First-principles data

Calculations on a complex of In on the Hf site and S on the O site in monoclinic HfO2 (charge +3, on the O site with 4 Hf at 2.14 to 2.25 Å, atom: S with 2 O at 1.60 to 1.62 Å, 1 In at 2.59 Å and 3 Hf at 2.67 to 3.28 Å, part of the defect) with HSE06 ΔSCF on r²SCAN geometries (remark: such values missed their lab check, which had only other elements) yield a S 2p core-level shift with respect to S_O in the 0 charge state of 6.10 eV.

With rev-vdW-DF2, we obtain for the SiHI2–H bond-breaking step SiH2I2* → SiHI2* + H* on Si-terminated NbSi2(10-12) with 3.9 N(CH3)2 nm⁻² preadsorbed (slab area 1.53 × 10⁻¹⁴ cm² per cell) (remark: this method missed its lab check on clean surfaces' barriers; an adsorbed state may be short-lived; it may split as it lands; the surface itself rearranges; the layer rearranges into a higher form than its reference, and a lower one may exist; only an estimate, as no saddle converged) a reaction barrier measured from the adsorbed reactant of 0.55 eV.

With r²SCAN ΔSCF on r²SCAN+rVV10 geometries, we obtain for a C atom (in C6H18N3Ta; bonded to 3 H and N; one of 6 alike) of the adsorbed product of the step O-H* + O-Ta(NMe2)4* → (O)2Ta(NMe2)3* + HNMe2 (earlier: Ta(NMe2)5 binds at O-H and loses NMe2 as HNMe2) on amorphous InGaZnO4 with 6.9 OH per nm² (coverage 0.86 per nm²) (remark: its lab check passed, but had no case like this; one small patch, and a learned potential made the glass; the surface is metastable, as it has a lower form; the product may have lower forms) an EB(C 1s) (adsorbate-free surface E_vac = 0, calibrated to one experimental line) of 291.03 eV.

With HSE06 on r²SCAN geometries, we obtain for an O atom (bonded to 1 In and 2 Ga; 3.09 Å from the defect) at an O vacancy (charge +2; the missing O was bonded to 3 Ga; nearest metals Ga at 1.7 Å, Ga at 2.3 Å, Ga at 2.3 Å, Ga at 3.4 Å and Ga at 3.6 Å) in In-Ga-Zn oxide (amorphous, 1:4:1 metal atomic ratio) (remark: such values missed their lab check; a learned potential made the glass) a ¹⁷O NMR quadrupolar coupling parameter C_Q of 6.06 MHz.